DFT results

The recoil ejection of Si from the surface of β-Si3N4(0001), bare and reconstructed (kick 50° from the outward normal at a random open azimuth to the Si atom, which has 3 Si-N bonds to the surface and lies 0.66 Å below the highest atom, 1.50 nm² cell at 0 K, one trajectory after a recoil of 22.33 eV, the departing fragment being the kicked atoms with any ligands that hung on them, less any that have broken away) was studied in r2SCAN molecular dynamics, where its peak retarding force on the leaving fragment equals 6.20 eV/Å and its height gained by the departing fragment at the maximum pull-back force equals 4.17 Å.